Within GGA-PBE, GeSe2O6 (space group P21/c) is found to have a volume per atom of 15 Å^3/atom.